r2SCAN meta-GGA run on delta-NOTa finished: gap slope with pressure = -5.2 meV/GPa, theoretical gap slope with log volume = 1.10 eV, theoretical least direct gap slope with log volume = 0.41 eV, hydrostatic bulk modulus = 209 GPa
r2SCAN meta-GGA run on Co3Rb2S4 (Ibam) finished: gap slope with pressure = -59.4 meV/GPa, theoretical gap slope with log volume = 1.99 eV, theoretical least direct gap slope with log volume = 1.81 eV, log moment slope with log volume = 0.32, hydrostatic bulk modulus = 33.6 GPa
r2SCAN+U run on CeH2CP2O6 (C2/m) finished: gap slope with pressure = 13.8 meV/GPa, theoretical gap slope with log volume = -0.62 eV, hydrostatic bulk modulus = 44.8 GPa
r2SCAN+rVV10 run on C16H4N2S2F6 (P-1) finished: gap slope with pressure = -40.8 meV/GPa, theoretical gap slope with log volume = 0.56 eV, theoretical least direct gap slope with log volume = 0.27 eV, hydrostatic bulk modulus = 13.7 GPa
r2SCAN meta-GGA run on Cu2HfSe3 (C2/m) finished: gap slope with pressure = -41.5 meV/GPa, theoretical gap slope with log volume = 2.10 eV, theoretical least direct gap slope with log volume = 0.87 eV, hydrostatic bulk modulus = 50.5 GPa
r2SCAN meta-GGA run on Mg4B6O12Se (I-43m) finished: gap slope with pressure = 47.8 meV/GPa, theoretical gap slope with log volume = -8.33 eV, theoretical least direct gap slope with log volume = -8.33 eV, hydrostatic bulk modulus = 174 GPa
r2SCAN meta-GGA run on O7P2PtSr (Imma) finished: gap slope with pressure = -64.8 meV/GPa, theoretical gap slope with log volume = 4.39 eV, theoretical least direct gap slope with log volume = 4.31 eV, hydrostatic bulk modulus = 67.6 GPa
r2SCAN meta-GGA run on V2Te2O9 (Fdd2) finished: gap slope with pressure = -50.1 meV/GPa, theoretical gap slope with log volume = 1.96 eV, theoretical least direct gap slope with log volume = 1.96 eV, hydrostatic bulk modulus = 39.1 GPa
r2SCAN+rVV10 run on K6MnSe4 (P63mc) finished: gap slope with pressure = 40.4 meV/GPa, theoretical gap slope with log volume = -0.89 eV, theoretical least direct gap slope with log volume = -0.84 eV, log moment slope with log volume = 0.02, hydrostatic bulk modulus = 22.0 GPa
r2SCAN meta-GGA run on CaCuLaSSe2 (Cmcm) finished: gap slope with pressure = -18.6 meV/GPa, theoretical gap slope with log volume = 0.98 eV, theoretical least direct gap slope with log volume = 0.37 eV, hydrostatic bulk modulus = 52.8 GPa
r2SCAN meta-GGA run on CsO12Se2Ta3 (P-3m1) finished: gap slope with pressure = 17.6 meV/GPa, theoretical gap slope with log volume = -0.63 eV, theoretical least direct gap slope with log volume = -0.63 eV, hydrostatic bulk modulus = 35.7 GPa
r2SCAN+rVV10 run on As4Ba4Ti (P-43n) finished: gap slope with pressure = -27.3 meV/GPa, theoretical gap slope with log volume = 1.14 eV, theoretical least direct gap slope with log volume = 1.14 eV, hydrostatic bulk modulus = 41.9 GPa
r2SCAN meta-GGA run on K2Cu(SO4)2·6H2O (P2_1/c) finished: gap slope with pressure = -65.5 meV/GPa, theoretical gap slope with log volume = 1.76 eV, theoretical least direct gap slope with log volume = 1.75 eV, hydrostatic bulk modulus = 26.9 GPa
r2SCAN+U run on BaLuCuFeO5 (P4mm) finished: gap slope with pressure = 5.4 meV/GPa, theoretical gap slope with log volume = -0.53 eV, log moment slope with log volume = 0.12, hydrostatic bulk modulus = 98.8 GPa
r2SCAN+rVV10 run on BaMnS4Sn (Fdd2) finished: gap slope with pressure = -19.6 meV/GPa, theoretical gap slope with log volume = 0.72 eV, theoretical least direct gap slope with log volume = 0.55 eV, log moment slope with log volume = 0.04, hydrostatic bulk modulus = 36.5 GPa
r2SCAN+rVV10 run on AlCs2NaSb2 (Ibam) finished: gap slope with pressure = 20.2 meV/GPa, theoretical gap slope with log volume = -0.39 eV, theoretical least direct gap slope with log volume = -0.35 eV, hydrostatic bulk modulus = 19.3 GPa